Computed values

Task: estimate the RPBE on PBEsol geometries result for Al-site Si impurity at the edge dislocation (b = 1/2⟨110⟩) in Al (Fm-3m, No. 225) (b = 1/2⟨110⟩, ξ ∥ ⟨112⟩, (111) glide plane, defect repeated periodically every 9.8 Å along the line) (remark: the same calculation in r2SCAN missed its lab check).
Answer: binding energy to the dislocation (positive if they attract) 0.15 eV

Task: estimate the r²SCAN result for Al dopant on the Si lattice site at the Shockley partial with 90° between its line and Burgers vector in Si (Fd-3m, No. 227) (Burgers vector 1/6⟨112⟩, line along ⟨110⟩, glide plane (111), core structure: glide set, with the double-period reconstruction, one defect per 15.4 Å of line) (remark: this method missed its lab check).
Answer: binding energy to the dislocation (positive if they attract, charge -1) 0.49 eV

Task: estimate the r²SCAN result for As substituting for Ga at the Ga core of a 90° Shockley partial in AsGa (F-43m, No. 216) (Burgers vector 1/6⟨112⟩, line along ⟨110⟩, glide plane (111), core structure: glide set, with the double-period reconstruction, one defect per 16.0 Å of line) (remark: this method missed its lab check in Si; includes the potential of a charged line, which depends on the cell).
Answer: binding energy to the dislocation (positive if they attract, Fermi level 0.21 eV above the valence band) 1.83 eV and binding energy to the dislocation (positive if they attract, Fermi level 0.82 eV above the valence band) 1.25 eV

Q: What does HSE06 on r2SCAN geometries give for interstitial Cu at the threading mixed (a+c) dislocation in GaN (P63mc) (Burgers vector 1/3⟨11-23⟩, line along [0001], glide plane (1-100), lowest core structure found, one defect per 10.4 Å of line) (remark: the same calculation in r2SCAN missed its lab check in Si; the core shifts or is rebuilt, so it depends on the defects' spacing; may not be converged with the cell's size; the clean core glided as it trapped holes)?
A: The binding energy to the dislocation (positive if they attract, Fermi level 1 eV above the valence band) is 3.44 eV and the binding energy to the dislocation (positive if they attract, Fermi level 2.79 eV above the valence band) is 5.24 eV.

Task: estimate the PBEsol result for substitutional Pd on the Ir site at the 1/2⟨110⟩ 60° dislocation in Ir (Fm-3m, No. 225) (b = 1/2⟨110⟩, ξ ∥ ⟨110⟩, (111) glide plane, defect repeated periodically every 8.1 Å along the line) (remark: the same calculation in r2SCAN missed its lab check in other metals).
Answer: binding energy to the dislocation (positive if they attract) 0.41 eV

Task: estimate the PBEsol result for Ti_Mo at the 71° mixed 1/2⟨111⟩ dislocation in Mo (Im-3m, No. 229) (b = 1/2⟨111⟩, ξ ∥ ⟨111⟩, (110) glide plane, defect repeated periodically every 8.1 Å along the line) (remark: the same calculation in r2SCAN missed its lab check in other metals; only the best place tried, as it's hardly bound or is repelled).
Answer: binding energy to the dislocation (positive if they attract) 0.02 eV

Task: estimate the HSE06 on r2SCAN geometries result for substitutional Ni on the Si site at the C core of the basal 90° Shockley partial dislocation in CSi (P6_3mc, No. 186) (4H polytype, Burgers vector 1/3⟨1-100⟩, line along ⟨11-20⟩, glide plane (0001), core structure: glide set, with the double-period reconstruction, one defect per 12.3 Å of line) (remark: the same calculation in r2SCAN missed its lab check in Si).
Answer: binding energy to the dislocation (positive if they attract, Fermi level 0.49 eV above the valence band) 1.50 eV and binding energy to the dislocation (positive if they attract, Fermi level 2.91 eV above the valence band) 0.74 eV

Task: estimate the r2SCAN on PBEsol geometries result for substitutional Mo on the W site at the 1/2⟨111⟩ screw dislocation in W (Im-3m, No. 229) (b = 1/2⟨111⟩, line direction ⟨111⟩, defect spacing of 8.2 Å along the line) (remark: this method missed its lab check).
Answer: binding energy to the dislocation (positive if they attract) 0.05 eV

Q: What does r2SCAN on PBEsol geometries give for Ni on Rh's site at the 1/2⟨110⟩ edge dislocation in Rh (Fm-3m) (Burgers vector 1/2⟨110⟩, line along ⟨112⟩, glide plane (111), one defect per 9.3 Å of line) (remark: this method missed its lab check in other metals; relaxed with another moment than this method's)?
A: The binding energy to the dislocation (positive if they attract) is 0.34 eV.

Task: estimate the r2SCAN on PBEsol geometries result for Ar on Cu's site at the 1/2⟨110⟩ 60° dislocation in Cu (Fm-3m) (Burgers vector 1/2⟨110⟩, line along ⟨110⟩, glide plane (111), one defect per 7.6 Å of line) (remark: this method missed its lab check).
Answer: binding energy to the dislocation (positive if they attract) 0.84 eV

Task: estimate the r²SCAN result for Ge interstitial at the 30° Shockley partial dislocation in Ge (Fd-3m, No. 227) (Burgers vector 1/6⟨112⟩, line along ⟨110⟩, glide plane (111), core structure: glide set, with its core atoms paired along the line, one defect per 16.1 Å of line) (remark: this method missed its lab check in Si).
Answer: binding energy to the dislocation (positive if they attract, Fermi level 0.09 eV above the valence band) 1.54 eV and binding energy to the dislocation (positive if they attract, Fermi level 0.23 eV above the valence band) 1.69 eV